crystal; system; method; remark; C_Q (e²qQ/h) of ⁷¹Ga [MHz]
InGaZnO₄ (amorphous, low density, 4.75 g/cm³); "Ga atom (bonded to 4 O; to 5 O without the defect; 2.03 Å from the defect) at an O vacancy (charge 0; the missing O was bonded to 3 In and 1 Ga; nearest metals In at 2.0 Å, Ga at 2.0 Å, In at 2.2 Å, In at 2.5 Å and Zn at 3.5 Å)"; HSE06 on r²SCAN geometries; "such values missed their lab check; a learned potential made the glass"; 11.7